Calculated properties

r2SCAN gives LiAuF$_4$ (C2/c) an ε$_{elec}$ from r2SCAN of 2.54.
r2SCAN predicts that CaCdS$_2$ (F$\bar{4}$3m) has an average volume per atom of 28.1 Å³ per atom.
r²SCAN+D4 gives As$_2$O$_3$ (Fdd2) a crystal density of 4.06 g/cc and a decomposition energy ΔE$_d$ (compound minus competing phases) of 32 meV/atom. In the lab, As2O3 (arsenolite, Fd-3m) shows a density of 3.87 g/cm³ (298 K, X-ray density).
r²SCAN+U+rVV10 gives CoCrCl4 (P21212) a formation energy of -1.17 eV per atom.
r2SCAN predicts that SrLaScO4 (C2/m) has an average volume per atom of 14.8 Å³ per atom.
r2SCAN predicts that RuNF$_2$ (C222$_1$) has an average volume per atom of 11.7 Å³ per atom.
r2SCAN gives Ni$_4$ZnGaP$_2$ (Pm) (spin-paired calculation) a shear modulus μ of 70 GPa and an elastic modulus of 182 GPa.
HSE06 gives KTaB2O6 (Cc) a theoretical minimum vertical gap between the valence and conduction bands of 5.31 eV, a crystal density of 4.08 g/cc and a decomposition energy ΔE$_d$ (compound minus competing phases) of -6 meV/atom.
r²SCAN+rVV10 predicts that CsCrF$_3$ (Cc) has a crystal density of 4.70 g/cc, a decomposition energy ΔE$_d$ (compound minus competing phases) of 79 meV/atom and an E$_{coh}$ per atom of 4.33 eV per atom.
vdW-DF-cx gives Pb$_2$TeBr$_2$ (R$\bar{3}$m) an E$_{exfol}$ of 12.8 meV/Å^2.
LDA predicts that V$_5$S$_4$ (I4/m) has a formation energy of -1.11 eV per atom.
r²SCAN+rVV10 gives CsRbO (P2$_1$/m) a magnetization M of 0.00 μB/atom.
PBE gives TiCuGeAs (P4/nmm) a formation energy of -0.42 eV per atom.
PBE gives CeMg$_8$Al (C2/m) a magnetization M of 0.00 μB/atom.
r2SCAN gives K2ZrAs2Se6 (P-3) an ε$_{elec}$ from r2SCAN of 7.22.
PBE gives Zr2Os2Si (C2/c) a crystal density of 10.78 g/cc, a decomposition energy ΔE$_d$ (compound minus competing phases) of 247 meV/atom, an E$_{coh}$ per atom of 7.24 eV per atom and an electronic DOS g(E$_F$) of 0.64 per eV per atom.
r²SCAN+U with independent particles and HSE06's gap, at long wavelengths gives orthorhombic LuFeO$_3$ (Pnma) (gap: HSE06, wavelength: 589, thickness: 500) an independent-particle refractive index in the long-wavelength limit of 2.20 and a long-wavelength birefringence in the independent-particle approximation of 0.053.
r²SCAN+rVV10 predicts that Y$_8$As$_3$I$_8$ (R$\bar{3}$m) has a magnetization M of 0.00 μB/atom.
r²SCAN+U predicts that PrMnO$_3$ (Pnma) (remark: 4f moments left out) has a maximum local magnetic moment of 3.37 μ_B, a μ_0M_s of 0.76 T, an abs(P(E$_F$)) of 100 % and an E(lowest non-FM order) − E(FM) of 6.7 meV per magnetic atom.
r²SCAN+rVV10 predicts that Ta$_2$NiTe$_3$ (C2/m) has a crystal density of 9.47 g/cc, a decomposition energy ΔE$_d$ (compound minus competing phases) of 27 meV/atom, an E$_{coh}$ per atom of 5.23 eV per atom and an electronic DOS g(E$_F$) of 0.37 per eV per atom.
r2SCAN gives KRu$_2$Cl$_6$ (P$\bar{3}$1m) a maximum local magnetic moment of 0.40 μ_B, a μ_0M_s of 0.05 T and an E(lowest non-FM order) − E(FM) of 0.0 meV per magnetic atom.
PBE gives LuCrO$_4$ (I4$_1$/amd) a crystal density of 6.21 g/cc, a decomposition energy ΔE$_d$ (compound minus competing phases) of -36 meV/atom, an E$_{coh}$ per atom of 6.05 eV per atom and an electronic DOS g(E$_F$) of 0.63 per eV per atom.
r²SCAN+U predicts that rock salt CoO (Fm$\bar{3}$m) has a spin polarisation of the current along its most favourable direction of 0.0 %, a max. AM spin splitting of 0.00 eV and a mean altermagnetic band splitting of 0.000 eV.
r2SCAN gives Sr$_3$La$_2$Ge$_3$ (P6$_3$/mcm) a magnetization M of 0.00 μB/atom.